| compound | space group | case | experimental value | theory | remark | result |
|---|---|---|---|---|---|---|
| BiNiF5 | C2/c, No. 15 | two-up, two-down spin sequence | - | LDA+U | - | maximum site-projected spin moment 1.706 Bohr magnetons; total energy relative to the ferromagnetically initialised calculation -8.014 meV per Ni atom |
| TiGdO3 | P6_3/mmc, No. 194 | - | - | HSE | - | maximum site-projected spin moment 6.835 Bohr magnetons |
| MnI3 | P6_3/mcm, No. 193 | - | - | rMS-RPBEl | - | maximum site-projected spin moment 4.000 Bohr magnetons |
| NaMnAsO4 | I-4 | - | - | r2SCAN+SOC | - | maximum site-projected spin moment 4.430 Bohr magnetons; maximum on-site orbital magnetic moment (absolute value) 0.002 Bohr magnetons |
| FeBa2F6 | I4/mmm, No. 139 | in the ferromagnetic phase | FeBa2F6 (I4/mmm): ordered moment 3.46 μB (for Fe, 4.2 K) | LDA+U | - | maximum site-projected spin moment 3.817 Bohr magnetons |
| AlPbMn2 | P4/mmm, No. 123 | - | - | HLE17 | doubtful: the cells may differ in a second way, such as a distortion that only some of them made, so their differences needn't come from the stated change | maximum site-projected spin moment 3.713 Bohr magnetons |
| PdFeSe4 | C2/m, No. 12 | parallel spins | - | rev-vdW-DF2 | - | maximum site-projected spin moment 1.240 Bohr magnetons; average DOS within approximately ±0.4 eV of the Fermi level 0.683 states/eV per atom; spin polarisation near the Fermi level -46.01 % |
| CoFeCl3I | P1, No. 1 | - | - | HSE | - | maximum site-projected spin moment 3.584 Bohr magnetons |